First-principles data

1. amorphous SiO2 surface with 1.4 free OH/nm², etch step (*O)2SiF2 + HF(g) + NH3(g) → (*O)SiF3 + *OH + NH3(g) (HF breaking the Si-O back bond, with NH3 as the proton's relay; once the site has reacted with 1 HF), at the Si that starts bonded to F at 1.58, F at 1.58, O at 1.59 and O at 1.60 Å, whose 1.60 Å bond breaks, 1.45 nm² cell: r2SCAN+rVV10 (remark: one patch of a glass that a learned potential made; one site of one small amorphous model; the surface is metastable, as it has a lower form) pre-reaction highest occupied energy level of the slab with respect to vacuum -8.13 eV, lowest unoccupied level of the slab relative to the vacuum level before reaction -2.26 eV, vacuum-aligned highest occupied level of the product slab, free of gaseous products -8.14 eV, vacuum-referenced energy of the slab's lowest unoccupied state after reaction and desorption of any volatile product -2.18 eV